DFT results

[r2SCAN] TiSi₂ (space group Fddd), Sc in solid solution, Δμ_i ≤ 0 and vacancy E_f ≥ 0 as the only bounds on the rich limits, no limits from other compounds (remark: this method missed its lab check; this route is in doubt): equilibrium E_a for Ti-vacancy-assisted diffusion from the ground-state site, Ti-rich = 8.56 eV, Si-rich equilibrium activation enthalpy of diffusion via V_Ti, with its most stable site as the zero of energy = 6.40 eV
[r2SCAN] Ti₅Si₃ (space group P6₃/mcm), Mg in solid solution, Δμ_i ≤ 0 and vacancy E_f ≥ 0 as the only bounds on the rich limits, no limits from other compounds (remark: this method missed its lab check; this route is in doubt): equilibrium E_a for Ti-vacancy-assisted diffusion from the ground-state site, Ti-rich = 5.60 eV, Si-rich equilibrium activation enthalpy of diffusion via V_Ti, with its most stable site as the zero of energy = 4.30 eV